DFT results

* ordered In0.25Al0.75As [P-43m, cubic], aluminum-site titanium, an ordered alloy: r2SCAN with HSE06 band edges (remark: this method missed its lab check on levels) zero-phonon line energy E_ZPL for capture of an electron by the defect with charge +1 1.29 eV, lattice reorganization energy λ (e⁻ capture, initial q = +1) 0.14 eV, ⟨ħω⟩ (e⁻ capture, initial q = +1) 33 meV, Huang–Rhys factor (lower bound) for electron capture in the +1 charge state 4.3, classical barrier for electron capture by multiphonon emission at a center of charge +1 2.33 eV, luminescence band width at 300 K for capture of an electron by the defect with charge +1 0.21 eV
* ordered Mg0.5Zn0.5Se [P-4m2, tetragonal], zinc-site iron, an ordered alloy: DD-RSH-CAM (remark: this method missed its lab check on levels) zero-phonon line energy E_ZPL for capture of an electron by the defect with charge +1 2.84 eV, lattice reorganization energy λ (e⁻ capture, initial q = +1) 0.37 eV, ⟨ħω⟩ (e⁻ capture, initial q = +1) 31 meV, Huang–Rhys factor (lower bound) for electron capture in the +1 charge state 12.2, classical barrier for electron capture by multiphonon emission at a center of charge +1 4.06 eV, peak emission energy Eem for electron capture at charge +1 (if radiative) 2.46 eV